Simulation summary

| Crystal | Symmetry | Case | Functional | Remark | Result |
|---|---|---|---|---|---|
| cadmium pyroniobate | Ima2 | - | HSE06 hybrid DFT | - | calculated minimum direct band gap 4.00 eV |
| KNaC2 | Pnma | - | r2SCAN meta-GGA | - | E_f 0.10 eV/atom |
| W3Te2Se4 | Cm | - | r2SCAN meta-GGA | - | E_f -0.43 eV/atom |
| NaAlTe2 | I-42d | - | r²SCAN+rVV10 | - | calculated band gap E_g 2.83 eV |
| Ca2RhNbO6 | P21/c | Na incorporated on the Ca sublattice (NaCa) | the study of a defect (r²SCAN, against HSE06's band edges, with one trapped carrier's self-interaction removed) | - | defect formation energy at mid-gap under the most favorable growth conditions 0.08 eV |
| Sc2Os (310) surface | I4/mcm | - | r2SCAN meta-GGA | - | work function 3.19 eV |
| ScHf8Mo4Sn3B20 | P-3m1 | - | r2SCAN meta-GGA | - | volume per atom 11.5 Å³/atom |
| Ti2SnO6 | C2/c | - | G0W0 with the Bethe-Salpeter equation (from r²SCAN) | - | calculated G0W0+BSE optical gap 3.77 eV; lowest direct excitonic transition energy from G₀W₀ and the Bethe–Salpeter equation 3.81 eV; calculated exciton binding energy E_b accounted for in the optical band gap 0.64 eV |
| CaAl2SiC3 | P63mc | - | DD-r²SCANH | - | E_g^dir − E_g (DD-r2SCANH) 0.84 eV |
| Ba2P | R-3m | - | r2SCAN meta-GGA | - | modulus of rigidity 6 GPa; tensile modulus 17 GPa |
| Sc2Si2Te3Se2S | P1 | - | r²SCAN+rVV10 | - | volume per atom 27.3 Å³/atom |
| Hf3GaPbB3 | P321 | - | r2SCAN meta-GGA | - | bulk modulus B_0 142 GPa |
| KInSe | P63mc | neutral Se vacancy (VSe) | r²SCAN+rVV10 | - | change in total cell magnetization due to one vacancy 0.00 μ_B |
| Nb29N50 | Amm2 | - | r2SCAN meta-GGA | - | D_calc 5.47 g/cm³; E_hull (compound itself excluded from the hull) 130 meV atom⁻¹; cohesive energy (E_coh) 6.30 eV/atom; N(E_F) 0.24 per eV per atom |
| Zr3Au2N2 | P63/mmc | - | r2SCAN meta-GGA | - | net spin moment 0.00 μB/atom |
| CsTi3W4Si14N28 | P-6 | - | r2SCAN meta-GGA | - | modulus of rigidity 43 GPa; tensile modulus 108 GPa |
| Mg2CdTe3 (001) surface | Pnnm | - | r²SCAN+rVV10 | - | semilocal ionisation potential IP = E_vac − E_V 5.81 eV; χ (semilocal DFT) 3.48 eV |
| MgZnNiO3 | P3m1 | - | HSE06 hybrid DFT | without LO-TO splitting | ω_max(Γ) 598 cm⁻¹ |
| In2CrTe4 | C2 | - | r2SCAN meta-GGA | - | volume per atom 34.7 Å³/atom |
| TaNb (100) surface | Cmmm | - | r2SCAN meta-GGA | - | work function 4.08 eV |
| Sn4B2O11 | P-1 | - | r2SCAN meta-GGA | - | net spin moment 0.00 μB/atom |
| Y9Pt6Ga27H | Imm2 | nonmagnetic calculation | r2SCAN meta-GGA | - | D_calc 8.29 g/cm³; cohesive energy (E_coh) 4.22 eV/atom; N(E_F) 0.202 per eV per atom |
| AgNbO4 (11-1) surface | P-1 | - | r2SCAN meta-GGA | - | E_ads(H) on an anion -1.99 eV |
| LaAlN2 | P3121 | - | HSE06 hybrid DFT | - | calculated band gap E_g 3.61 eV |